First-principles data

Calculations on Ta3NbW2 in P4/mmm with RPA@r²SCAN yield a formation energy of -0.05 eV per atom.
With SG4, we obtain for HfWSi2C4 in P3m1 a formation energy of 0.12 eV per atom.
With HSE06, we obtain for In3Al2N2P3 in R3m a formation energy of -0.28 eV per atom.
Calculations on Rb2In2PbSn in P4mm with MACE-MPA-0 (machine-learned potential) yield a formation energy of -0.21 eV per atom.
Calculations on Sr2Ir2AlSi in P4mm with vdW-DF-cx yield a formation energy of -0.69 eV per atom.
With SCAN, we obtain for TiIrCo2 in P4/mmm a formation energy of -0.45 eV per atom.
With HSE06, we obtain for ordered Ta0.5Nb0.5Mo in Pm (remark: doubtful: it includes the strain energy of another functional's geometry) a formation energy of -0.10 eV per atom.
Calculations on HfTiMoAg in P4mm with PET-OMat-S (machine-learned potential) yield a formation energy of -0.10 eV per atom.
Calculations on AlSeI in C2/m with MS2 (remark: doubtful: it includes the strain energy of another functional's geometry) yield a formation energy of -0.90 eV per atom.
With r2SCAN, we obtain for ordered Hf0.5Zr0.5MoSi in Cm a formation energy of -0.55 eV per atom.
With PBEsol, we obtain for ordered Ge0.75Sn0.25S0.5Se0.5 in Cmmm a formation energy of -0.27 eV per atom.
Calculations on Zr2TiN in P63/mmc with r2SCAN yield a formation energy of -0.93 eV per atom.
With rMS-RPBEl, we obtain for BaSr5Mg2Ag4 in I4/mmm (remark: doubtful: it includes the strain energy of another functional's geometry) a formation energy of -0.12 eV per atom.
With r²SCAN+D3(BJ)-ATM+SOC, we obtain for ZrIrCu in Cmcm a formation energy of -0.64 eV per atom.
Calculations on MgCd3S2Te2 in Pm with PET-OMAD-S (machine-learned potential) yield a formation energy of -0.61 eV per atom.
With HSE06, we obtain for ZrWMoN2 in Cc (remark: doubtful: it includes the strain energy of another functional's geometry) a formation energy of -0.66 eV per atom.
With BLYP, we obtain for indium(III) oxide (In2O3) in P63/mmc a formation energy of -1.59 eV per atom. Measurements on In2O3 (Ia-3) find a formation enthalpy of -930.9 kJ/mol (298 K).
Calculations on ordered Cd0.8Hg0.2Te in R3m with WC yield a formation energy of -0.23 eV per atom.
With LDA, we obtain for ordered CeCoSi1.5Ge1.5 in C2 a formation energy of -0.70 eV per atom.
With SOGGA, we obtain for Sr2AuP in Fm-3m a formation energy of -0.82 eV per atom.
With PBEsol, we obtain for CaCu2 in Imma a formation energy of -0.08 eV per atom.
With PBEsol, we obtain for TaNb2Ru2N5 in P3m1 a formation energy of -0.42 eV per atom.
With PBEsol, we obtain for BaCu2Al3 in P6/mmm a formation energy of -0.24 eV per atom.
Calculations on BaNi2Si2O7 in I4/mmm with PBEsol (remark: not the ground state) yield a formation energy of -1.91 eV per atom.